With PBEsol, we obtain for the orthorhombic V2NbSi6 (001) surface (C222) (12.8 Å film) a work function of 4.3 eV.
Calculations on a sheet of CuFeCl4 (C2/m) (2 layers) with LDA yield a work function of 6.4 eV.
With BLYP, we obtain for Te-site Cl (next to 1 Al and 2 In) in a sheet of ordered InAlSe1.5Te1.5 (1 in 6) a work function of 4.5 eV.
Calculations on the tetragonal WNbO4 (100) surface (P-42_1m) (7.4 Å film) with r2SCAN yield a work function of 4.8 eV.